Calculated properties

MACE-MPA-0 (machine-learned potential) run on KAgTl2O2 [Cm] (remark: without LO-TO splitting) finished: maximum zone-center phonon frequency (no LO-TO splitting) = 352 cm-1
TPSS run on NbNi [P4/mmm] finished: volume = 14 Å³/atom
LDA run on AlIn3Sb2As2 [C2] finished: heat of formation = -0.2 eV/atom
PET-OMAD-S (machine-learned potential) run on RhNbSi [F-43m] (remark: without LO-TO splitting) finished: maximum zone-center phonon frequency (no LO-TO splitting) = 303 cm-1
vdW-DF-cx run on Al2Ga3N4Sb [R3m] (remark: doubtful: it includes the strain energy of another functional's geometry) finished: heat of formation = -0.8 eV/atom
PET-OMAD-S (machine-learned potential) run on RbCs3Te4 [Pm] finished: bulk modulus K = 13 GPa
PBEsol run on GeSi2C3 [Cm], +2% (001) biaxial strain finished: maximum first-shell Si–neighbour separation r_max = 1.959 Å, (001) out-of-plane strain = -0.896 %
PBEsol run on VWTa2C4 [Pmm2] finished: elastic-constant Debye temperature TD = 548.8 K
PBEsol run on AcSBr [P4/nmm] (remark: without LO-TO splitting) finished: maximum zone-center phonon frequency (no LO-TO splitting) = 253 cm-1
PET-OMat-S+D3(BJ) (machine-learned potential) run on CdBe2S2Se [C222] finished: volume = 17 Å³/atom
r2SCAN run on PdNiSi2 [Cm] finished: heat of formation = -0.3 eV/atom
vdW-DF2 run on GaCdSc [P-6m2], in the unit cell of ScAgGa finished: density of electronic states g(E) within roughly 0.2 eV on either side of the Fermi level = 0.710 states/eV per atom, mean magnitude of the group velocity on the Fermi surface = 4.314 10⁵ m/s